First-principles data

According to r2SCAN, C in an interstitial position (C_i) in β-trisilicon tetranitride (charge +4, atom: N with 1 C at 1.33 Å and 2 Si at 1.77 Å, 1.3 Å from the defect) has a net Bader charge on N in the ground state of -1.80 e and a Bader charge difference Δq of N (defective minus pristine crystal) of 0.51 e.